{"compound": "cesium chloride (CsCl₂)", "space_group": "I4/mmm, #139", "method": "r2SCAN", "static permittivity": 9.2}
{"compound": "Na2GeMoN4", "space_group": "I-4", "method": "BLYP", "hole mass (harmonic mean over directions) [m_e]": 1.945}
{"compound": "Ta3Nb2Zn", "space_group": "P4/mmm", "method": "AM05", "density of states within about 0.2 eV of the Fermi level [states/eV per atom]": 0.923}
{"compound": "LuScB2O6", "space_group": "R-3", "system": "on the lattice of LuAlB2O6", "method": "HSE06+BSE", "remark": "doubtful", "binding energy of the lowest direct exciton [eV]": 0.968, "energy of the lowest bright exciton [eV]": 6.065, "refractive index at 589 nm with excitons": 1.931}
{"compound": "AuAgZn2", "space_group": "Fm-3m", "system": "on the lattice of ScAgZn2", "method": "r2SCAN", "density of states within about 0.2 eV of the Fermi level [states/eV per atom]": 0.236, "mean Fermi velocity [10⁵ m/s]": 14.62, "Drude plasma energy (mean over directions) [eV]": 9.051, "resistivity times mean free path, ρλ (mean over directions) [10⁻¹⁶ Ω m²]": 8.853}
{"compound": "indium gallium aluminum phosphide (InGa₄Al₂P₇)", "space_group": "R3m, #160", "method": "PBEsol", "bulk modulus [GPa]": 82}
{"compound": "IrRuPt2O8", "space_group": "Immm", "method": "HSEsol", "remark": "doubtful: the cells may be in different spin or electronic states, so their differences needn't come from the stated change", "calculated band gap [eV]": 0.78}
{"compound": "LaSeO₃Cl", "space_group": "P2₁/m, #11", "method": "DD-r²SCANH", "calculated band gap [eV]": 8.15}
{"compound": "HfPt2Zn", "space_group": "P4/mmm", "method": "OFR2", "volume [Å³/atom]": 15.8}
{"compound": "Al3BN2P2", "space_group": "P-4m2", "system": "+2.4% biaxial strain in the (001) plane", "method": "r2SCAN", "volume [Å³/atom]": 13.2}
{"compound": "magnesium cadmium tin phosphide (MgCdSn₂P₄)", "space_group": "I4̄, #82", "method": "PBEsol", "hole mass (harmonic mean over directions) [m_e]": 0.201, "shear modulus (Hill average) [GPa]": 27.71, "Young's modulus (Hill average) [GPa]": 72.45, "elastic constant C11 [GPa]": 86.77, "elastic constant C12 [GPa]": 50.61}
{"compound": "MgSnBr6", "space_group": "R-3", "method": "HSE06", "calculated smallest direct gap [eV]": 2.215}
{"compound": "barium scandium zirconium oxide (Ba₃Sc₂ZrO₉)", "space_group": "P3̄m1, #164", "system": "ε_biax = +4.5% in the (112̄0) plane, all other strains zero", "method": "HSE06", "calculated band gap [eV]": 0.00}
{"compound": "Al₄Si₄AsP₃", "space_group": "Cm, #8", "method": "r2SCAN", "hole mass (harmonic mean over directions) [m_e]": 0.284, "highest zone-centre vibration of the computed cell [cm⁻¹]": 493.7, "energy of mixing from AlSiP and AlSiAs in the P3m1 structure [meV/atom]": 0.407}
{"compound": "intermetallic TaMnRh₂", "space_group": "P4/mmm, #123", "method": "MACE-MPA-0 (machine-learned potential)", "bulk modulus [GPa]": 216}
{"compound": "AgBiO₃ (silver bismuthate)", "space_group": "C2/m, #12", "method": "r2SCAN", "energy of formation [eV/atom]": -0.66}
{"compound": "Al₂Ge₂O₇", "space_group": "C2/m, #12", "method": "EV93", "calculated band gap [eV]": 4.37}
{"compound": "tantalum vanadium nitride (Ta₄V₂N₃)", "space_group": "C2/m, #12", "method": "PET-OMat-S (machine-learned potential)", "bulk modulus [GPa]": 259}
{"compound": "yttrium scandium gallium nitride (YSc₄GaN₆)", "space_group": "P3̄m1, #164", "method": "LDA", "remark": "without LO-TO splitting", "top optical phonon [cm-1]": 651}
{"compound": "TiCuSiP", "space_group": "P4/nmm, #129", "system": "in the ZrCuSiP lattice", "method": "r2SCAN", "phonon-limited resistivity at 300 K [μΩ cm]": 32.2}
{"compound": "Cd₂TeO", "space_group": "P4̄m2, #115", "method": "HSE06", "density of states within about 0.4 eV of the Fermi level [states/eV per atom]": 0.177}
{"compound": "gold iridium sulfide (AuIrS₂)", "space_group": "R3̄m, #166", "method": "PBEsol", "volume [Å³/atom]": 18.9}
{"compound": "Cs2AgCl", "space_group": "Cmcm", "method": "LDA", "shear modulus (Hill average) [GPa]": 7.37, "Young's modulus (Hill average) [GPa]": 19.03, "Poisson's ratio (Hill average)": 0.292, "longitudinal speed of sound in a polycrystal [km/s]": 2.378, "transverse speed of sound in a polycrystal [km/s]": 1.290, "elastic Debye temperature [K]": 127.0}
{"compound": "lithium indium oxide (Li₅InO₄)", "space_group": "C2/m, #12", "method": "r2SCAN", "volume [Å³/atom]": 10.6}